Simulation summary

- pristine RuAl (110) facet, O atom (in C6H15O3Si; bonded to C and Si, and to Al of the surface) of reacted Si(OEt)4 (split into C6H15O3Si (on Al and Ru) and C2H5O (on Al and Ru)), coverage 1.00 per nm²: RPBE ΔSCF on r²SCAN+rVV10 geometries (remark: not checked against measurements; other products may be lower) core-level O 1s binding-energy shift (relative to O bonded to C and Si in gaseous Si(OEt)4, after adding the adsorbate-free surface's work function) -0.56 eV
- gaseous HCS, name: thioformyl radical: ωB97M-V//ωB97X-D3(BJ) adiabatic ionization energy 7.58 eV
- isolated Ca⁰–Rh⁰ atom pair, lowest electronic state found, relative to the separate atoms: scalar-relativistic r²SCAN (remark: not checked against measurements) interaction energy (0.6 Å apart) 903.7 eV, interaction energy (0.7 Å apart) 528.3 eV, interaction energy (0.8 Å apart) 304.2 eV, interaction energy (0.9 Å apart) 179.0 eV, interaction energy (1 Å apart) 107.9 eV, interaction energy (1.1 Å apart) 65.74 eV
- distorted cubic TaN(100) without adsorbates, surface Ta atom (bonded to 5 N, and to Cl of the adsorbate; 0.7 Å below the adsorbate-free surface's top heavy atom) beside intact adsorbed SiMe3Cl, coverage 0.65 per nm²: PBEsol ΔSCF on r²SCAN+rVV10 geometries (remark: its lab check passed, but had no case like this; the thin slab distorts; the surface is metastable, as it has a lower form; the slab is probably too thin, so it may be 0.4 eV off; its calibration, in a metal, may not carry over; at best metastable, as a reacted form is lower) core-level Ta 4f7/2 binding energy (from the Fermi level, calibrated to one measured line) 23.82 eV
- transfer of one fluorine atom from adsorbed Mo(NH$_3$)F$_2$ to the Mo/N-terminated β-Mo$_2$N(001) surface to leave adsorbed Mo(NH$_3$)F: rev-vdW-DF2 Mo-F distance in the transition state (breaking bond) 2.88 Å, magnitude of the transition state's imaginary frequency (rigid slab) 80 cm-1, net Bader charge on the adsorbate in the transition state -0.70 e, zero-point correction to the forward barrier -0.02 eV
- monoclinic (P21/c) ZrO2 with Ti on 18.8% of the cation sites, stress-free, one quasi-random Zr26Ti6O64 cell: r²SCAN (remark: not checked against measurements) shortest edge of the pseudocubic cell 5.100 Å, middle edge of the pseudocubic cell 5.155 Å, longest edge of the pseudocubic cell 5.316 Å
- isolated Cl⁰–Lu⁰ atom pair, lowest electronic state found, spin-unrestricted: scalar-relativistic PBE0 (remark: unlike r2SCAN's) net number of unpaired spins (1 Å apart) 2
- ion-pair production in the gas phase (e + BHBr$_2$ → BHBr⁺ + Br⁻ + e): r²SCAN-D4//ωB97X-D3(BJ) (remark: not checked against measurements) thermochemical threshold energy at 0 K 8.65 eV
- InGaZnO$_4$ (amorphous, low density, 4.75 g/cm³), O atom (bonded to 2 In and 1 Ga; 3.37 Å from the defect) at an O vacancy (charge +2; the missing O was bonded to 3 In; nearest metals In at 2.3 Å, In at 2.5 Å, In at 2.7 Å, Ga at 3.2 Å and Ga at 3.6 Å): r²SCAN (remark: such values missed their lab check; a learned potential made the glass) quadrupole coupling C_Q of ¹⁷O 4.45 MHz, field-gradient asymmetry η 0.67
- monoclinic HfO2 [P21/c], interstitial Mo, charge -1, spin 1/2, about C1 symmetry: HSE net spin on all the Hf atoms -0.08 electrons, net spin on all the Mo atoms 0.91 electrons, net spin on all the O atoms 0.17 electrons
- MgPt5P [P4/mmm], r2SCAN structure: r²SCAN + Boltzmann transport with a constant relaxation time (remark: this method missed its lab check on Hall coefficients for a constant mean free path) ordinary weak-field Hall coefficient at 295 K (negative if electron-like) (field along a) 5.05 ×10⁻¹⁰ m³/C, ordinary weak-field Hall coefficient at 295 K (negative if electron-like) (field along c) 0.934 ×10⁻¹⁰ m³/C, ordinary weak-field Hall coefficient at 295 K (negative if electron-like) (averaged over directions) 3.68 ×10⁻¹⁰ m³/C
- isolated Sr⁰–Ta⁰ atom pair, lowest electronic state found, relative to the separate atoms: scalar-relativistic LDA (remark: not checked against measurements; lacks spin-orbit coupling, which matters here) interaction energy (1.1 Å apart) 140.9 eV, interaction energy (1.2 Å apart) 91.34 eV, interaction energy (1.3 Å apart) 59.42 eV, interaction energy (1.4 Å apart) 38.76 eV, interaction energy (1.5 Å apart) 24.88 eV, interaction energy (1.6 Å apart) 15.74 eV
- O at the asymmetric 61.9° grain boundary (1 -5 5)/(-7 -1 1) (Σ17) in bcc Mo, lowest arrangement found, 5.64 solute atoms per nm²: r²SCAN (remark: a lower structure may exist) shortest O-Mo distance 2.03 Å, mean Bader charge of the O solute atoms -1.19 e, mean Voronoi volume of the O solute atoms 11.7 Å³
- loss of one Br atom from adsorbed SiHBr to the surface, forming SiH* and Br*, on Si-terminated TiSi$_2$ (C54) (111): rev-vdW-DF2 (remark: not checked against measurements) reaction energy (each species adsorbed separately) 0.02 eV
- amorphous In-Ga-Zn-O (In:Ga:Zn = 1:3:6), Zn atom (with a share of the trapped electrons; neighbours O at 2.02, 2.05 and 2.07 Å; nearest metal Zn at 2.51 Å; 5.13 Å from the defect) at interstitial H (charge -1; as a hydroxyl; nearest metals Zn at 2.5 Å, Zn at 2.6 Å, Zn at 2.7 Å, Ga at 2.8 Å and Ga at 2.8 Å): r²SCAN (remark: a learned potential made the glass; metals trap two of the electrons, and in HSE06 such forms are almost never as stable as charge +1) gain of s electrons in the atom's sphere (relative to the same atom without the defect) 0.07
- the reaction Rh(C2H4)2(Cp)* → Rh(cyclo[CCHCHCHCH])(C2H4)2* + H* on Rh(111) precovered with 10.2 O per nm², 1.57 nm² cell: rev-vdW-DF2 (remark: this method missed its lab check on clean surfaces' barriers; it binds differently on the clean surface) energy of the transition state less that on the clean surface, both relative to the gas 0.23 eV
- decomposition of surface-bound CH$_2$NCH to CH$_2$N* and CH* on Ru/Si-terminated CsCl-type RuSi (110): rev-vdW-DF2 C-N distance in the transition state (breaking bond) 1.88 Å, magnitude of the transition state's imaginary frequency (rigid slab) 581 cm-1, net Bader charge on the adsorbate in the transition state -1.78 e, zero-point correction to the forward barrier -0.07 eV
- fluorinated bixbyite Y2O3(111), with 3.1 F per nm², top Y atom (originally bonded to 3 O and 3 F) carrying 2 CH3 (the surface has 2 F fewer), 1.94 nm² cell: r²SCAN+rVV10 (remark: a state may be metastable) Bader charge of the Y atom 2.18 e, total Bader charge of the ligands -1.50 e, outward displacement of the Y atom 0.01 Å, length of the Y atom's shortest bond to the surface 2.18 Å, number of the Y atom's remaining bonds to the surface 4
- cubic indium oxide, substitutional S on the O site, charge +1, spin 1/2, about C1 symmetry, nucleus: O with 4 In at 2.23 to 2.34 Å and 1 S at 2.38 Å, 2.38 Å from the atom with the most spin: HSE (remark: this charge is never the stable one) principal ¹⁷O hyperfine value (smallest in size) -30.1 MHz, principal ¹⁷O hyperfine value (middle in size) -30.3 MHz, principal ¹⁷O hyperfine value (largest in size) -224 MHz, core-polarization part of the isotropic ¹⁷O hyperfine coupling 56.9 MHz
- bare Pt(111), O atom (bonded to 3 Pt of the surface) of the adsorbed product of the step MoO2Cl2 → MoOCl2* + O*, coverage 0.94 per nm²: r²SCAN ΔSCF on r²SCAN+rVV10 geometries (remark: not checked against measurements; the program warned about the relaxation's electronic state; the product may have lower forms) core-level O 1s binding-energy shift (relative to O bonded to Mo in gaseous MoO2Cl2, after adding the adsorbate-free surface's work function) -2.72 eV, initial-state part of the O 1s shift (relative to O bonded to Mo in gaseous MoO2Cl2, after adding the adsorbate-free surface's work function) 0.99 eV, final-state (screening) part of the O 1s shift (relative to O bonded to Mo in gaseous MoO2Cl2, after adding the adsorbate-free surface's work function) -3.71 eV
- Sc-doped wurtzite GaN with Sc on 25% of cation sites, (0001) film at +1% biaxial strain, one quasi-random Ga36Sc12N48 cell, lowest unconstrained path found for polarization reversal in 48 formula units: LDA (remark: not checked against measurements) switching barrier 90.1 meV per formula unit
- Ag_Ti substitutional defect in amorphous TiSi, mean over sites: PBEsol on r²SCAN geometries (remark: not checked against measurements; a learned potential made the glass; only 2 sites gave a value; sites were chosen for an easy hop of the host's atom) barrier to hop into a neighbouring Ti vacancy 0.31 eV
- surface reaction CH$_2$CH* → C$_2$H$_2$* + H* on the Al-terminated γ-TiAl(110) surface: optB88-vdW//rev-vdW-DF2 (remark: not checked against measurements) reaction energy (each species adsorbed separately) -0.61 eV
- the gas-phase dissociative electron attachment e⁻ + Si(allyl)Cl3 → SiCl3⁻ + allyl: r²SCAN-D4//ωB97X-D3(BJ) (remark: not checked against measurements) thermochemical threshold energy at 0 K 0.20 eV